DFT results

With HSE, we obtain for N on O's site near the interface of amorphous Al2O3 on amorphous InGa3Zn2O8 (6.3 Å into the amorphous InGa3Zn2O8 from interface 1) (remark: one site in one model; one charge is only metastable; the glass itself may hold the carrier; includes a wider rearrangement of the stack; an unsure charge correction; this method missed its lab check) an E(+4/+3) − E_V, with E_V of amorphous InGa₃Zn₂O₈ of 3.19 eV.
With HISS, we obtain for V_O with NH added, near the amorphous HfO₂/amorphous InGa₃Zn₂O₈ interface (a-HfO₂ side of interface 1, d = 0.2 Å) (remark: one site in one model; a metastable level in HSE06; the glass itself may hold the carrier; the passivant doesn't stay bonded at the defect; includes a wider rearrangement of the stack; the same calculation in HSE06 missed its lab check) an E(+4/+3) − E_V, with E_V of amorphous InGa₃Zn₂O₈ of 3.24 eV.